DFT results

- SrPd₂P₂ (P4/mmm): DFT-HSE06 electronic DOS in a window of about ±0.2 eV centered on the Fermi energy 0.264 states/eV per atom
- Pd₃Zn (R3̄m): AM05 calculated band gap Eg 0.00 eV
- Ca₂La₂Ru (P4/mmm): DFT-PBEsol volume 34.0 Å^3/atom
- ordered Hg₀.₈Zn₀.₂S₀.₄Te₀.₆ (R3m): PET-MAD-S 1.6 (machine-learned potential) (remark: without LO-TO splitting) highest Γ-point phonon frequency 266 cm⁻¹
- MgNi₂Sb (Fm3̄m): PET-MAD-S 1.6 (machine-learned potential) (remark: without LO-TO splitting) highest Γ-point phonon frequency 279 cm⁻¹
- V₆AlSb (Pm3̄): MACE-MPA-0 (machine-learned potential) volume 14.6 Å^3/atom
- La₄CuIn₃ (Pmm2), +1% uniaxial strain along [010], other dimensions held: PET-OMat-S (machine-learned potential) wavenumber of the lowest-lying optical phonon at the Brillouin zone centre (negative if imaginary) 22.49 cm⁻¹
- half-Heusler lithium zinc arsenide, at 6 GPa: DFT-PBEsol (remark: without LO-TO splitting) highest Γ-point phonon frequency 374 cm⁻¹
- Y2Ni2GeSi (P-6m2), on the lattice of La2Ni2GeSi: r2SCAN+SOC electronic DOS in a window of about ±0.2 eV centered on the Fermi energy 0.869 states/eV per atom
- ordered Mg₀.₂₅Cd₀.₂₅Zn₀.₅S (Cm), +0.8% biaxial strain in the (001) plane: HISS calculated minimum direct band gap 3.569 eV
- LaPt5Al2 (I4/mmm): SG4 (remark: without LO-TO splitting) highest Γ-point phonon frequency 349 cm⁻¹
- ScPdAg₄ (F4̄3m): DFT-r2SCAN mass per unit volume 8.939 g/cm3, mean nearest-neighbour distance 2.825 Å, unit cell dimension a 7.566 Å, avg. NN distance at the Sc site (16 neighbors) 3.172 Å
- Rb3AlGa2O6 (C2/m): DFT-HSE06 calculated band gap Eg 5.11 eV
- La₃Y₃Au₄Zn₂ (I4/mmm): AM05 electronic DOS in a window of about ±0.4 eV centered on the Fermi energy 0.811 states/eV per atom
- Mn2PtGe (P4/mmm): HSE12 wavenumber of the lowest-lying optical phonon at the Brillouin zone centre (negative if imaginary) 90.22 cm⁻¹
- ordered Ba₁.₅Sr₀.₅HfSe₃S (C2): DFT-PBEsol formation energy -1.73 eV/atom
- 1T-titanium diselenide, +2.4% uniaxial strain along [1-100]: DFT (LDA) electronic DOS in a window of about ±0.2 eV centered on the Fermi energy 0.344 states/eV per atom, Fermi velocity averaged over the Fermi surface 4.174 10⁵ m/s, strain energy 3.617 meV per atom, σ (uniaxial, tension positive) 2.598 GPa
- Al₂BP₃ (P3m1), at 4.5 GPa: AM05 volume 16.9 Å^3/atom
- nickel phosphorus triselenide (C2/m), +2.4% biaxial strain in the (001) plane: DFT (LDA) (remark: not the ground state) calculated band gap Eg 0.00 eV; vs expt.: unstrained NiPSe3 (C2/m): optical gap 1.2 eV
- TaRu₃ (P6₃/mmc): DFT-PBEsol wavenumber of the lowest-lying optical phonon at the Brillouin zone centre (negative if imaginary) 50.45 cm⁻¹
- CdZn₅S₄Se₂ (P3m1): DFT-r2SCAN formation energy -0.90 eV/atom
- SnGe₂ (P3̄m1): DFT-r2SCAN electronic DOS in a window of about ±0.2 eV centered on the Fermi energy 0.036 states/eV per atom
- TaMoCo2 (Cmmm): AM05 electronic DOS in a window of about ±0.2 eV centered on the Fermi energy 0.970 states/eV per atom, Fermi velocity averaged over the Fermi surface 3.904 10⁵ m/s, intraband plasma frequency ωp (isotropic average) 6.224 eV, ρ0λ averaged over transport directions 6.141 10⁻¹⁶ Ω m²
- LaAgZn₂ (R3m): MACE-MPA-0 (machine-learned potential) formation energy -0.27 eV/atom